First-principles data

## a-HfO2 slab with 6.7 surface OH per nm², reaction [C2H5O]* + HfCl4 → Cl* + [C2H5O]HfCl3 at a full inhibitor layer of ethanol (bound by EtOH + OH* → C2H5O* + H2O; 5.9 per nm²), less one molecule per cell,, 1.19 nm² cell, gas at 10 Pa
transition-state theory on ωB97M-V//r2SCAN+rVV10 results
remark: not checked against measurements; from a constrained structure, not a true saddle; in the adsorbed product the ligand only bridges to the surface; one patch of a glass that a learned potential made; the separated products may be too high; the top may be a constrained point on the way into the layer; with estimated vibrations
log10 of net reaction events per site per second at 150 °C, disregarding competing reactions: 4.1
log10 of net reaction events per site per second at 250 °C, disregarding competing reactions: 3.7
log10 of net reaction events per site per second at 350 °C, disregarding competing reactions: 3.1

## reaction Al(CH3CH(CH2)CH3)(CH2CHCH2)* → Al(CH3CH(CH2)CH3)* + CH2CHCH2* on Al/Co-terminated CoAl(110)
optB88-vdW//rev-vdW-DF2 results
remark: this method puts whole depositions too far uphill
reaction energy with each species adsorbed separately: -0.22 eV

## amorphous SiO2 with 4.1 OH per nm², Hf atom (in C3H9HfNO; bonded to O and N, and to 2 O of the surface) of the adsorbed product of the step (O)2Hf(NEtMe)2* + H2O → (O)2Hf(NEtMe)(OH)* + HNEtMe (earlier: Hf(NEtMe)4 binds at O-H and loses NEtMe as HNEtMe, then the grafted group loses NEtMe as HNEtMe to another O-H), coverage 0.69 per nm²
r2SCAN ΔSCF on r2SCAN+rVV10 geometries results
remark: not checked against measurements; one small patch, and a learned potential made the glass; the surface is metastable, as it has a lower form; the product may have lower forms; less sure for a transition metal in a compound
Hf 4f7/2 BE shift (ref. Hf bound to 4 N in gaseous TEMAH): 1.97 eV
initial-state part of the Hf 4f7/2 shift (relative to Hf bonded to 4 N in gaseous Hf(NEtMe)4): 1.91 eV
final-state (screening) part of the Hf 4f7/2 shift (relative to Hf bonded to 4 N in gaseous Hf(NEtMe)4): 0.06 eV

## TiBr2 bound to the Si-terminated (210) face of TiSi (unit cell with b < c < a)
rev-vdW-DF2 results
q_Bader(ads): -0.01 e
adsorbate-induced work function change, one adsorbate per 0.97 nm²: -0.01 eV
highest adsorbate normal-mode frequency (harmonic approximation): 308 1/cm

## Ga–Rb pair (neutral atoms, isolated), lowest electronic state found, relative to the separate atoms
scalar-relativistic LDA results
remark: not checked against measurements
interaction energy at a separation of 1.2 Å: 59.10 eV
interaction energy at a separation of 1.3 Å: 40.09 eV
interaction energy at a separation of 1.4 Å: 27.39 eV
interaction energy at a separation of 1.5 Å: 18.86 eV
interaction energy at a separation of 1.6 Å: 13.09 eV
interaction energy at a separation of 1.8 Å: 6.366 eV

## amorphous Al2O3 on amorphous InGaZnO4, O atom (bonded to 3 Al at 1.77 to 1.87 Å; 4.3 Å from the defect's centre; 4.6 Å into the amorphous Al2O3 from the interface) at an O vacancy (charge 0; 0.4 Å into the amorphous Al2O3 from the interface) in a stack
r2SCAN ΔSCF on HSE06 geometries results
remark: atoms' shifts narrowly missed their lab check; one small model of the interface; includes a wider rearrangement of the stack; the band offset between the layers probably has the wrong sign
oxygen 1s binding energy minus its average over the interior of the amorphous InGaZnO4 lacking the defect: -0.22 eV

## gas-phase dissociative electron attachment e⁻ + SiCl3(dmp) → SiCl2(dmp)⁻ (as loosely held pieces) + Cl, dmp: 3-dimethylaminopropyl
B2GP-PLYP-D3(BJ)//ωB97X-D3(BJ) results
remark: not checked against measurements
0 K thermochemical limit for the reaction: 2.58 eV

## Ir–Pt pair (neutral atoms, isolated), lowest electronic state found, classical scattering by the repulsive part of the potential, by centre-of-mass energy
scalar-relativistic PBE0 results
remark: not checked against measurements
σMT(E = 100 eV): 5.40 Å²
σMT(E = 300 eV): 3.69 Å²
σMT(E = 1000 eV): 2.25 Å²
σMT(E = 3000 eV): 1.33 Å²

## a-Al2O3 slab with 7.2 surface OH per nm², reaction [C2H3O2]* + MoCl5 → Cl* + [C2H3O2]MoCl4* at a full inhibitor layer of acetic acid (bound by AcOH + OH* → C2H3O2* + H2O; 5.4 per nm²), 1.11 nm² cell
HSE06-D3(BJ)//r2SCAN+rVV10 results
remark: not checked against measurements; an unconfirmed saddle; one patch of a glass that a learned potential made; other bonds change too; the reference layer relaxed to a lower form; the slab has a lower form
energy of the transition state with respect to the separated reactants: 1.04 eV
activation barrier from the adsorbed state: 2.26 eV

## reaction of [Cu(H2O)6]²⁺ with C4H5NO4²⁻ in water to give [Cu(C4H5NO4)(H2O)3] and 3 H2O, ligand, in any protonation state: iminodiacetate
PBE0-D3(BJ)/SMD//B3LYP-D4 with no outer waters results
remark: the same calculation in ωB97M-V/SMD missed its lab check; the method's mean absolute error on like measurements is 8.8 log units
log₁₀ K_bind (25 °C): 28.0

## Mo(CH3NCH2)(N(CH3)2)3 adsorbed on Si-terminated Mo3Si(110)
r2SCAN+rVV10//rev-vdW-DF2 results
remark: the same calculation in rev-vdW-DF2 missed its lab check
reaction energy to form it from solid molybdenum and gaseous CH4, NH3 and H2: 7.15 eV

## dissociation of adsorbed IrO into adsorbed Ir and O on Ir(111)
optB88-vdW//rev-vdW-DF2 results
remark: the same calculation in rev-vdW-DF2 missed its lab check; a much lower path may exist
energy barrier for the surface reaction from the adsorbed initial state: 1.69 eV

## Si-I, (C_{i} + As_{Si}) complex, net spin 1 μB at charge 0 and 0 μB at charge -1
HISS results
remark: it has rearranged away from the named sites
mass-weighted atomic displacement between the relaxed 0 and -1 charge states: 0.91 amu^½ Å
maximum ionic displacement between the 0 and -1 charge states: 0.06 Å

## gas-phase reaction In(iBu)3 → In(iBu)2 + iBu
a collision-limit estimate on ωB97M-V//PBE0-D3(BJ) results
remark: not checked against measurements
upper-bound log10 k(p→∞) at 200 °C, with k in s⁻¹: -7.6
upper-bound log10 k(p→∞) at 300 °C, with k in s⁻¹: -2.6
upper-bound log10 k(p→∞) at 400 °C, with k in s⁻¹: 1.0

## interstitial H in amorphous InGaZnO4 of low density (4.75 g/cm³), 168-atom sample no. 7
HSE06 (relaxed in HSE06) + transition-state theory with r2SCAN prefactors results
remark: a learned potential made the glass; the activation energy is too high, to judge by measurements
log D (base 10, D in cm²/s) for the +1 charge state at 100 °C: -22.4
log D (base 10, D in cm²/s) for the +1 charge state at 200 °C: -17.8
log D (base 10, D in cm²/s) for the +1 charge state at 300 °C: -14.9
log D (base 10, D in cm²/s) for the +1 charge state at 400 °C: -12.8

## pristine Cu(111), reaction SiPh(OMe)3 → SiPh(OMe)2* + OMe* (SiPh(OMe)3 = trimethoxy(phenyl)silane), 1.48 nm² cell, gas at 10 Pa
transition-state theory on r2SCAN+rVV10 results
remark: this method missed its lab check on sticking probabilities; the product can fall back, so it assumes a further step that takes 1 s
log10 of net reaction events per site per second at 150 °C, disregarding competing reactions: -8.8
log10 of net reaction events per site per second at 250 °C, disregarding competing reactions: -8.0
log10 of net reaction events per site per second at 350 °C, disregarding competing reactions: -9.1
log10 of net reaction events per site per second at 450 °C, disregarding competing reactions: -9.9

## a 5-layer stack of BN in Ab Bc Ab Bc Ab stacking, sites lettered from the bottom, anions in capitals
r2SCAN+rVV10 results
remark: not checked against measurements
change in average atomic-site electrostatic potential from layer 4 to layer 5 (numbered from the bottom up): -139.1 mV
sheet density of electrons donated by layer 4 to layer 5 above: 3.29 ×10¹² cm⁻²

## ZB GaAs, Si_{i} defect
DD-RSH-CAM results
remark: a lower state may be missing; the guest may have taken a host atom's site; spin-orbit coupling matters here, and is left out; a charge may not be stable; this method missed its lab check
(0/-) acceptor level above the valence band: 1.49 eV
(0/-) acceptor level below the conduction band: 0.08 eV

## dissociation of adsorbed SiI3 into SiI2* and I* on Si-terminated C54 TiSi2(111)
optB88-vdW//rev-vdW-DF2 results
remark: the same calculation in rev-vdW-DF2 missed its lab check
energy barrier for the surface reaction from the adsorbed initial state: 0.07 eV

## extra Na atom in porous OSG (SiCOH) with CH3:Si = 2:3, charge 0, mean over cells
PBEsol on r2SCAN geometries results
remark: not checked against measurements; the glass is a bond-switching model
ΔE‡ for 10 Å migration from the lowest-energy site: 0.23 eV

## Mo_S in free-standing monolayer Janus 2H-MoSSe
r2SCAN+rVV10 results
remark: not checked against measurements
energy of formation of the charge-neutral defect, using elemental bcc Mo and α-phase S as references: 5.44 eV

## MgF2 bulk phase (P42/mnm), etch reaction MgF2(s) + 2 HCl(g) → MgCl2(g) + 2 HF(g)
HSE06-D3(BJ)//r2SCAN+rVV10 results
remark: only r2SCAN+rVV10 has a lab check's verdict
overall reaction energy per atom removed: 3.71 eV

## NaCl-type MgO with 4 Be substituted for Mg per 16 formula units, one quasi-random cell, (111) film clamped to the lattice of VN, space group P1, pseudocubic axes a ≤ b ≤ c
DFT (LDA) results
remark: not checked against measurements; for one orientation of the dopants
a: 4.057 Å
cell parameter along the b axis: 4.070 Å
c-axis lattice constant: 4.144 Å
unit-cell volume per formula unit (V/Z): 17.09 Å3
largest absolute difference between a cell angle and 90°: 2.1 degrees

## thermal atomic layer deposition of RhAl on the Al/Rh-terminated RhAl(110) surface using rhodium acetylacetonate (Rh(acac)3) followed by Al(CH3)3 and then H2, doses: 10 Pa for 2 s then 100 Pa for 10 s then 100 Pa for 10 s, with 5 s purges, acac: acetylacetonate
a mean-field microkinetic model on rev-vdW-DF2 (worse than guessing on published processes) results
remark: this model missed its lab check; the model has no sink for the precursor's carbon, so any that stays limits growth; the cycles deposit an excess of the co-reactant's metal, with solid Al2O3 favoured
net Al loading per cycle at T = 200 °C: 1.5 atoms/nm²
net Rh loading per cycle at T = 200 °C: 0.00 atoms/nm²
net Al loading per cycle at T = 300 °C: 5.4 atoms/nm²
net Rh loading per cycle at T = 300 °C: 0.051 atoms/nm²